According to r2SCAN+rVV10 on rev-vdW-DF2 geometries, an ordered monolayer of the phosphonic acid C12H24F3O3P (R-PO(OH)2 → RPO3H* + ½ H2, R = 12,12,12-trifluorododecyl) on bare Ni(111) (3.85 molecules per nm², 1 per cell) (remark: not checked against measurements; uncertain by about 0.2 μB) has an adsorbate-induced shift in the spin moment of the FM slab of 0.2 μB per molecule.